Calculated properties

Calculations on a surface Co atom (bonded to 9 Co, and to O of the adsorbate; 0.1 Å above the adsorbate-free surface's top heavy atom; one of 9 alike) beside reacted O3 (split into 3 × O (on Co)) on bare Co(0001) (coverage 1.19 per nm²) with PBEsol ΔSCF on r²SCAN+rVV10 geometries (remark: other products may be lower; about the mean of a spin-split line) yield a XPS chemical shift of Co 2p3/2 from the substrate component of 0.02 eV.
With r²SCAN ΔSCF on r²SCAN+rVV10 geometries, we obtain for a surface Co atom (bonded to 7 Si, and to C of the adsorbate; 1.2 Å below the adsorbate-free surface's top heavy atom) beside intact adsorbed W(CO)6 on clean CoSi2(111) surface with Si–Co–Si trilayer termination (adsorbate coverage of 0.91 per nm²) (remark: its lab check passed, but had no case like this; partly dissociated, with a bond stretched by over 18%; at best metastable, as a reacted form is lower) a XPS chemical shift of Co 2p3/2 from the substrate component of 0.04 eV, a Co 2p3/2 BE shift from the substrate line (initial-state part only) of 0.08 eV and a final-state component of the Co 2p3/2 CLS (referenced to the substrate line) of -0.04 eV.